DFT results

At the r2SCAN+SOC level, HfZrW2C4 (P2/m, monoclinic) shows a density of states within about 0.2 eV of the Fermi level of 0.266 states/eV per atom.
According to HSE06, Pb3Cl2Br4 (P-3m1, trigonal) has a computed smallest direct gap of 3.590 eV and a median energy of the optical transitions of 6.513 eV.
According to PET-OMat-S (machine-learned potential), HfSn3O8 (C2/m, monoclinic) has a volume of 13 Å³/atom.
At the PET-OMat-S (machine-learned potential) level, Ba2AgPd3Zn4 (C222) shows a volume of 22 Å³/atom.
According to HSE06+BSE, Al5Ga3N8 (C222) has a refractive index at 589 nm with excitons of 2.380.
According to vdW-DF-cx, Y2CoWO6 (R-3) (on the lattice of Y2CoCrO6) has a net magnetic moment of 0.2 μB/atom.
According to WC, Cu4Hg2SnGeSe8 (Amm2, orthorhombic) has a computed band gap of 0.0 eV.
According to PBEsol, CdAg5Zn2 (I4/mmm, tetragonal) (remark: doubtful: the k-mesh, or the interpolation on it, may be too coarse) has a density of states within about 0.2 eV of the Fermi level of 0.296 states/eV per atom.
At the PBEsol level, Sc4InGaN2 (P-6m2, hexagonal) shows a volume of 16 Å³/atom.
According to HISS, C14H12F12I2N2 (P-1) (at 2 GPa) has a computed band gap of 5.6 eV.
At the PET-MAD-S 1.6 (machine-learned potential) level, Sc6SiTe4S (C2/m, monoclinic) shows a bulk modulus of 61 GPa.
According to TASK, Sr3Bi2S6 (R-3m, rhombohedral) has a mean electron effective mass of 0.52 m_e.